[r²SCAN] Hf₃Ag₂ (I4/mmm): bulk modulus = 119 GPa